DFT results

At the MACE-MPA-0 (machine-learned potential) level, tetragonal Sc3PdNi2 (P4/mmm) shows a lowest optical phonon at the zone centre (negative if imaginary) of 78.83 cm⁻¹. According to optB88-vdW, Sc4ZrFe5 (P4/mmm) (at 6 GPa) (remark: doubtful) has a spin polarisation near the Fermi level of -49.92 %. According to PBEsol, tetragonal ordered In0.75Ga0.25As (I4/mmm) has a volume of 21.7 Å³/atom. According to r²SCAN, InGa2TiP4 (P-42m) has a density of 3.989 g/cm³, a mean distance to the nearest neighbour of 2.407 Å, a lattice constant a of 5.521 Å, a lattice constant c of 5.818 Å and a mean distance from the Ti site to its 4 nearest neighbours of 2.440 Å. According to WC, rhombohedral MgV2ZrO6 (R3) (nonmagnetic calculation) has a volume of 10.3 Å³/atom. At the HSE06+D3 level, triclinic C6Al2Cl10N2S4 (P-1) (under 1 GPa) shows a longest distance from Cl to its first shell of neighbours of 2.167 Å and a change in volume of -8.325 %. At the SCAN0 level, MgMnMo2O8 (P2) shows a magnetic moment of 0.42 μB/atom. According to MACE-MPA-0 (machine-learned potential), tetragonal Ti2Nb2WRu3 (I4mm) has a bulk modulus of 218 GPa. According to r2SCAN+D3(BJ), COSe (R3m) has a lowest optical phonon at the zone centre (negative if imaginary) of 86.67 cm⁻¹. At the PBEsol level, rhombohedral MgIrF6 (R-3) shows a transverse speed of sound in a polycrystal of 2.159 km/s and an elastic Debye temperature of 300.3 K. Experiment gives Mn2B (CuAl2 type, I4/mcm) at ambient pressure a = 5.148, c = 4.208 Å (X-ray diffraction). Experiment gives Mn2B (tetragonal, I4/mcm) at ambient pressure a density of 7.2 g/cm³ (298 K). At the r²SCAN level, Mn2B (I4/mcm) (at 6 GPa) shows a lattice constant a of 4.995 Å, a lattice constant c of 4.047 Å, a density of 7.939 g/cm³, a mean distance to the nearest neighbour of 2.098 Å, a shortest distance from B to its first shell of neighbours of 2.023 Å and a longest distance from B to its first shell of neighbours of 2.135 Å. At the SCAN level, ZrSiC2 (P63mc) shows a hole mass (harmonic mean over directions) of 0.290 m_e. At the HSE06 level, tetragonal Co2NiSn (P4/mmm) (at the lattice parameters of Co2NiGa) shows a magnetic moment of 0.85 μB/atom. According to optB88-vdW, Na2YLaO4 (P2/m) has an electron effective mass of 0.48 m_e. According to r²SCAN, monoclinic BaSr4SnS6 (C2/m) has an onset of strong absorption (10 per μm) of 3.283 eV, a reflectance at 589 nm of 19.01 %, a refractive index at 589 nm of 2.546, an extinction coefficient at 589 nm of 0.000, a refractive index at 193 nm of 1.950 and an extinction coefficient at 193 nm of 1.196. According to HSE06, cubic RuPtRhAl (F-43m) has a volume of 14.0 Å³/atom.